Simulation summary

According to DD-RSH-CAM, RbNiO6I in P312 (at 6 GPa) has a computed electronic band gap of 4.85 eV.